First-principles data

The reaction MoCl5 → MoCl4* + Cl* at a full inhibitor layer of C6H6 (bound by C6H6 → C6H5* + ½ H2; 2.6 per nm²), less one molecule per cell, on clean Mo(110) (1.54 nm² cell, gas at 10 Pa) was studied in transition-state theory on rev-vdW-DF2//r2SCAN+rVV10 (remark: not checked against measurements; its electronic state is in doubt; no saddle was found; the product can fall back, so it assumes a further step that takes 1 s; the products lie above the transition state; with estimated vibrations), where its log10 of the net rate per site in s⁻¹, ignoring competing reactions (250 °C) equals -1.8, its log10 of the net rate per site in s⁻¹, ignoring competing reactions (400 °C) equals -1.4 and its log10 of the net rate per site in s⁻¹, ignoring competing reactions (550 °C) equals -1.1. Within transition-state theory on rev-vdW-DF2//r2SCAN+rVV10, the reaction Ru(chd)(CO)3 → Ru(chd)(CO)2* + CO* (Ru(chd)(CO)3 = tricarbonyl(1,3-cyclohexadiene)ruthenium) at a full inhibitor layer of aniline (bound by aniline → C6H6N* + ½ H2; 1.9 per nm²), less one molecule per cell, on clean Ru(0001) (1.57 nm² cell, gas at 10 Pa) (remark: not checked against measurements; with estimated vibrations) is found to have a log10 of the net rate per site in s⁻¹, ignoring competing reactions (150 °C) of 4.2, a log10 of the net rate per site in s⁻¹, ignoring competing reactions (250 °C) of 4.1 and a log10 of the net rate per site in s⁻¹, ignoring competing reactions (350 °C) of 4.0. Within transition-state theory on optB88-vdW//r2SCAN+rVV10, the reaction N-H* + Ru(EtCp)(NC4H4) → N-Ru(EtCp)* + pyrrole (Ru(EtCp)(NC4H4) = (ethylcyclopentadienyl)(pyrrolyl)ruthenium) at a full inhibitor layer of acetylacetone (enol) (bound by Hacac + NH2* → C5H7O2* + NH3; 3.4 per nm²) on a-Si3N4 with 4.3 NH2/nm² and 4.3 NH/nm² (1.16 nm² cell, gas at 10 Pa) (remark: not checked against measurements; from a constrained structure, not a true saddle; its edge-sharing tetrahedra may be unusually reactive; one patch of a glass that a learned potential made; the final products' energy is unknown; the slab has a lower form; with estimated vibrations) is found to have a log10 of the net rate per site in s⁻¹, ignoring competing reactions (150 °C) of -60.6, a log10 of the net rate per site in s⁻¹, ignoring competing reactions (250 °C) of -49.4 and a log10 of the net rate per site in s⁻¹, ignoring competing reactions (350 °C) of -41.7. The reaction Mo(CO)6 → Mo(CO)5* + CO at a full inhibitor layer of hexafluoroacetylacetone (enol) (bound by Hhfac + OH* → C5HO2F6* + H2O; 2.7 per nm²), less one molecule per cell, on non-crystalline Al2O3 with 7.2 surface OH groups per square nanometer (1.11 nm² cell, gas at 10 Pa) was studied in transition-state theory on r2SCAN+rVV10 (remark: not checked against measurements; an unconfirmed saddle; one patch of a glass that a learned potential made; the slab has a lower form; with estimated vibrations), where its log10 of the net rate per site in s⁻¹, ignoring competing reactions (150 °C) equals -17.7, its log10 of the net rate per site in s⁻¹, ignoring competing reactions (250 °C) equals -14.4 and its log10 of the net rate per site in s⁻¹, ignoring competing reactions (350 °C) equals -12.1. Within transition-state theory on ωB97M-V//r2SCAN+rVV10, the reaction O-H* + Ru(chd)(CO)3 → O-Ru(CO)3(chd·H)* (Ru(chd)(CO)3 = tricarbonyl(1,3-cyclohexadiene)ruthenium) on amorphous TiO2 with 4.1 OH per nm² (1.46 nm² cell, gas at 10 Pa) (remark: r2SCAN+rVV10 missed its lab check on sticking probabilities; one patch of a glass that a learned potential made; the product can fall back, so it assumes a further step that takes 1 s) is found to have a log10 of the net rate per site in s⁻¹, ignoring competing reactions (150 °C) of -4.7, a log10 of the net rate per site in s⁻¹, ignoring competing reactions (250 °C) of -6.8, a log10 of the net rate per site in s⁻¹, ignoring competing reactions (350 °C) of -8.2 and a log10 of the net rate per site in s⁻¹, ignoring competing reactions (450 °C) of -9.2. Within transition-state theory on HSE06-D3(BJ)//r2SCAN+rVV10, the reaction [C6H5N]H* + Hf(NMe2)4 → [C6H5N]Hf(NMe2)3* + HNMe2 (Hf(NMe2)4 = tetrakis(dimethylamido)hafnium) at a full inhibitor layer of aniline (bound by aniline + OH* → C6H6N* + H2O; 4.2 per nm²), less one molecule per cell, on non-crystalline HfO2 with 6.7 surface OH groups per square nanometer (1.19 nm² cell, gas at 10 Pa) (remark: not checked against measurements; one patch of a glass that a learned potential made; with estimated vibrations) is found to have a log10 of the net rate per site in s⁻¹, ignoring competing reactions (150 °C) of -11.2, a log10 of the net rate per site in s⁻¹, ignoring competing reactions (250 °C) of -10.2 and a log10 of the net rate per site in s⁻¹, ignoring competing reactions (350 °C) of -9.5. Within transition-state theory on optB88-vdW//r2SCAN+rVV10, the reaction Ru(dmbd)(CO)3 → Ru(CO)3* + dmbd* (Ru(dmbd)(CO)3 = tricarbonyl(2,3-dimethylbutadiene)ruthenium) at a full inhibitor layer of ethanol (bound by EtOH → C2H5O* + ½ H2; 6.7 per nm²) on bare TiN(100) surface (1.78 nm² cell, gas at 10 Pa) (remark: not checked against measurements; from a constrained structure, not a true saddle; the final products' energy is unknown; with estimated vibrations) is found to have a log10 of the net rate per site in s⁻¹, ignoring competing reactions (150 °C) of -52.2, a log10 of the net rate per site in s⁻¹, ignoring competing reactions (250 °C) of -42.9 and a log10 of the net rate per site in s⁻¹, ignoring competing reactions (350 °C) of -36.6. Within transition-state theory on r2SCAN+rVV10, the reaction O-H* + MoCl5 → O-MoCl4* + HCl at a full inhibitor layer of butylphosphonic acid (bound by BuPO3H2 + OH* → PC4H10O3* + H2O; 0.7 per nm²) on methylated amorphous SiO2 as a model for SiOCH, with 2.8 Si–CH3 nm⁻² and 1.4 OH nm⁻² (1.45 nm² cell, gas at 10 Pa) (remark: not checked against measurements; one patch of a glass that a learned potential made; the slab may have a lower form; with estimated vibrations) is found to have a log10 of the net rate per site in s⁻¹, ignoring competing reactions (250 °C) of -16.4, a log10 of the net rate per site in s⁻¹, ignoring competing reactions (400 °C) of -12.7 and a log10 of the net rate per site in s⁻¹, ignoring competing reactions (550 °C) of -10.6. Within transition-state theory on r2SCAN+rVV10, the reaction MoCp2H2 → MoH(C5H5)2* + H* (MoCp2H2 = bis(cyclopentadienyl)dihydridomolybdenum) at a full inhibitor layer of acetic acid (bound by AcOH → C2H3O2* + ½ H2; 7.4 per nm²), less one molecule per cell, on clean W(110) (1.48 nm² cell, gas at 10 Pa) (remark: not checked against measurements; from a constrained structure, not a true saddle; its electronic state is in doubt; the final products' energy is unknown; the inhibitors move aside, over an unknown barrier; with estimated vibrations) is found to have a log10 of the net rate per site in s⁻¹, ignoring competing reactions (150 °C) of -35.1, a log10 of the net rate per site in s⁻¹, ignoring competing reactions (250 °C) of -28.6 and a log10 of the net rate per site in s⁻¹, ignoring competing reactions (350 °C) of -24.1. The reaction C6H6N* + H2 → aniline + H* at a full inhibitor layer of aniline (bound by aniline + OH* → C6H6N* + H2O; 2.3 per nm²) on hydroxylated m-ZrO2(-111), bridging OH coverage 4.5 nm⁻² (1.33 nm² cell, gas at 10 Pa) was studied in transition-state theory on ωB97M-V//r2SCAN+rVV10 (remark: r2SCAN+rVV10 missed its lab check on layers' densities and losses; with estimated vibrations), where its log10 of the net rate per site in s⁻¹, ignoring competing reactions (150 °C) equals -14.3, its log10 of the net rate per site in s⁻¹, ignoring competing reactions (250 °C) equals -10.1, its log10 of the net rate per site in s⁻¹, ignoring competing reactions (350 °C) equals -7.3 and its log10 of the net rate per site in s⁻¹, ignoring competing reactions (450 °C) equals -5.3. Within transition-state theory on r2SCAN+rVV10, the reaction BuSH → C4H9S* + H* (by C-H scission; BuSH = butanethiol) on clean Pt(111) (1.07 nm² cell, gas at 10 Pa) (remark: this method missed its lab check on sticking probabilities; assumes that the H is carried off; its electronic state is in doubt; with estimated vibrations) is found to have a log10 of the net rate per site in s⁻¹, ignoring competing reactions (150 °C) of 3.3, a log10 of the net rate per site in s⁻¹, ignoring competing reactions (250 °C) of 4.3, a log10 of the net rate per site in s⁻¹, ignoring competing reactions (350 °C) of 4.3 and a log10 of the net rate per site in s⁻¹, ignoring competing reactions (450 °C) of 4.3. Within transition-state theory on optB88-vdW//r2SCAN+rVV10, the reaction MoOF4 → MoOF3* + F* on clean Cu(111) (0.88 nm² cell, gas at 10 Pa) (remark: r2SCAN+rVV10 missed its lab check on sticking probabilities; the product can fall back, so it assumes a further step that takes 1 s; the saddle may be that of another motion) is found to have a log10 of the net rate per site in s⁻¹, ignoring competing reactions (150 °C) of -11.8, a log10 of the net rate per site in s⁻¹, ignoring competing reactions (250 °C) of -11.9, a log10 of the net rate per site in s⁻¹, ignoring competing reactions (350 °C) of -11.9 and a log10 of the net rate per site in s⁻¹, ignoring competing reactions (450 °C) of -11.9. Within transition-state theory on HSE06-D3(BJ)//r2SCAN+rVV10, the reaction Ru(dmpd)2 → C14H21Ru* + H* (by C-H scission; Ru(dmpd)2 = bis(2,4-dimethylpentadienyl)ruthenium) on OH-covered Cu2O(100) (5.6 bridging OH per nm²), a model for native Cu oxide (1.43 nm² cell, gas at 10 Pa) (remark: r2SCAN+rVV10 missed its lab check on sticking probabilities; a by-product's leaving isn't counted; the product can fall back, so it assumes a further step that takes 1 s; with estimated vibrations) is found to have a log10 of the net rate per site in s⁻¹, ignoring competing reactions (150 °C) of -17.0, a log10 of the net rate per site in s⁻¹, ignoring competing reactions (250 °C) of -16.4, a log10 of the net rate per site in s⁻¹, ignoring competing reactions (350 °C) of -16.0 and a log10 of the net rate per site in s⁻¹, ignoring competing reactions (450 °C) of -15.7.